DFT (r2SCAN) run on (001)-oriented Ti3V3Ge5 surface (C2/m) finished: work function = 4.97 eV
DFT (r2SCAN) run on CaCo2Si3 (I4/mmm), (114) surface, no spin finished: work function = 3.99 eV
r²SCAN+rVV10 run on (001)-oriented Ca2Cu surface (Pnma) finished: work function = 2.95 eV
DFT (r2SCAN) run on Rh2TaGa (I4/mmm), (213) surface finished: work function = 4.61 eV
DFT (r2SCAN) run on (102)-oriented Dy4RuTe surface (Pnma) finished: work function = 3.28 eV
r²SCAN+rVV10 run on (331)-oriented Sc4ZrO surface (C2/c) finished: work function = 3.17 eV
DFT (r2SCAN) run on (111)-oriented Y2Cu2Ag surface (Cmmm) finished: work function = 3.49 eV
RPBE run on (120)-oriented LiNi4Cu7 surface (P-1), spin-unpolarized finished: work function = 4.50 eV